Computed values

With r2SCAN, we obtain for Co$_4$Ge$_3$La$_2$Sb (P4mm) a largest local spin moment inside an integration sphere of 1.20 μ_B and an energy of the lowest competing magnetic order relative to the lowest altermagnetic order of -82 meV per magnetic atom.
Calculations on Ag$_5$Au$_6$ (C2/m) with r2SCAN yield a N(E$_F$) of 0.26 per eV per atom.
With r2SCAN, we obtain for MnMoTaW (F$\bar{4}$3m) a N(E$_F$) of 0.31 per eV per atom.
With r²SCAN with spin–orbit coupling, we obtain for Ag3AsS3 (C2/c) a SOC-induced valence-band spin splitting of 0.00 meV, a linear-in-k valence-band spin-splitting parameter of 0.00 eV Å, a conduction-band spin splitting of 0.00 meV and a conduction band spin splitting parameter α$_c$ of 0.00 eV Å.
With r²SCAN+U, we obtain for Cl$_6$MgNaPu (P$\bar{3}$1c) a mean atomic volume of 26.6 Å³/atom.
Calculations on CrHf$_2$Zn (P4/mmm) with r2SCAN yield an avg. Bader charge (Hf) of 0.99 e, an avg. Bader charge (Cr) of -0.87 e and an avg. Bader charge (Zn) of -1.11 e.
Calculations on Cu$_3$MnTi$_4$ (P4/mmm) with r2SCAN yield a mean atomic volume of 14.0 Å³/atom.
Calculations on Al$_2$ClF$_{25}$Sr$_{10}$ (Fd$\bar{3}$m) with HSE06 yield a calculated band gap E$_g$ of 8.30 eV.
Calculations on LaPd$_4$Sn$_3$Sr$_2$ (P$\bar{4}$m2) with r2SCAN yield a volume-specific absorption cross-section σ$_{abs}$/V of a small sphere in H₂O (400–700 nm) of 25 μm²/μm³ and a volume-specific absorption cross-section σ$_{abs}$/V of a small sphere in H₂O (700–1350 nm) of 8.0 μm²/μm³.
Calculations on low-BaO$_5$Si$_2$ with r2SCAN yield an avg. Bader vol. (Ba) of 25.3 Å³, an avg. Bader vol. (Si) of 2.8 Å³ and an avg. Bader vol. (O) of 17.8 Å³.
With r2SCAN, we obtain for Al$_3$Co$_4$Ta (I4/mmm) a magnetization M of 0.28 μ_B/atom.
With r²SCAN+rVV10, we obtain for Cl$_8$Ga$_2$LiNa (I$\bar{4}$m2) an unsigned quadrupole coupling constant (QCC) of Li of 0.013 MHz and a position of the highest-frequency peak in the lithium NQR spectrum of 0.006 MHz.